| Formula | Space group | Case | Functional | Result |
|---|---|---|---|---|
| Ca₆AuIn intermetallic | C2/m | - | PET-OMAD-S (machine-learned potential) | incompressibility 24 GPa |
| MoO2 | - | sheet, +2% biaxial strain in its plane | DFT (PBEsol) | E_vac − E_VBM 6.47 eV |
| WMoS₄ (tungsten molybdenum sulfide) | R3m | - | DFT-LDA | electron effective mass m* 0.58 m₀ |
| NaCl-type HfC | - | - | rev-vdW-DF2 | average DOS within approximately ±0.2 eV of the Fermi level 0.136 states/eV per atom |